Ti₂CoAl₃ (space group P6₃/mmc, No. 194)
functional: DFT (PBEsol)
density of states within about 0.4 eV of the Fermi level: 0.969 states/eV per atom
spin polarisation near the Fermi level: 2.48 %
shear modulus (Hill average): 100.2 GPa
Young's modulus (Hill average): 242.2 GPa
elastic constant C11: 261.5 GPa
elastic constant C12: 66.37 GPa

Zr₄CN (space group I4₁md, No. 109)
functional: r2SCAN meta-GGA
density of states within about 0.4 eV of the Fermi level: 0.554 states/eV per atom

Rh₇Al (space group Fm3̄m, No. 225), neutral missing Rh atom (v_{Rh}) (next to 2 Al and 10 Rh), cell size N_atoms = 32
functional: DFT (PBEsol)
density of states within about 0.4 eV of the Fermi level: 1.030 states/eV per atom

PdAu₃Cu₂Sn₈ (space group Pm, No. 6)
functional: r2SCAN meta-GGA
density of states within about 0.4 eV of the Fermi level: 0.358 states/eV per atom
energy of mixing from Pd2CuSn4 and Au2CuSn4 in the R-3m structure: -2.630 meV/atom

YNi₄Zn₈ (space group C2/m, No. 12), neutral C interstitial (Cᵢ), cell size N_atoms = 26
functional: HSE06 hybrid DFT
density of states within about 0.4 eV of the Fermi level: 0.341 states/eV per atom

FeRh₄AuGa₂ (space group P4/mmm, No. 123), neutral Fe-on-Au antisite (Fe_{Au}), cell size N_atoms = 32
functional: WC
density of states within about 0.4 eV of the Fermi level: 0.671 states/eV per atom
spin polarisation near the Fermi level: -5.52 %
net spin moment of the cell: 21.68 μB
largest spin moment on one atom: 3.179 μB

Sc4AuZnGa2 (space group R-3m), neutral Ga vacancy, 32-atom cell
functional: optB88-vdW
density of states within about 0.4 eV of the Fermi level: 0.838 states/eV per atom

Rh₂Cu (space group P3̄m1, No. 164)
functional: HSE06 hybrid DFT
density of states within about 0.4 eV of the Fermi level: 0.775 states/eV per atom